Simulation summary

## clean AlN(10-10) surface, ordered monolayer of the thiol C2H6S (R-SH → RS* + H*, R = ethyl, H* on a surface anion), Γ = 4.32 molecules nm⁻², 2/cell
rev-vdW-DF2 results
remark: this kind of calculation missed its lab check; such changes were mostly too negative
vacuum level shift ΔE$_{vac}$ on coating, excluding band bending: -0.52 eV